Simulation summary

Co1 Fe3 Si4 Y2 (P-4m2, No. 115) / r2SCAN meta-GGA / B0 124 GPa